At the mBEEF level, a neutral Sr antisite on the Nb site in double perovskite Sr$_{2}$CoNbO$_{6}$ (Fm$\bar{3}$m, cubic) (simulation box of 40 atoms) shows a net spin moment of the cell of 9 μB and a largest spin moment on one atom of 2.174 μB.
At the r2SCAN+D3(BJ)-ATM level, Cu at the Hf position in cotunnite HfO$_{2}$ (1/16 substitution) (remark: doubtful) shows a calculated widest gap near the Fermi level of 2.845 eV and a calculated gap between filled and empty levels of 0.245 eV. Measurements on undoped HfO2 (phase not stated) find a band gap of 5.93 eV.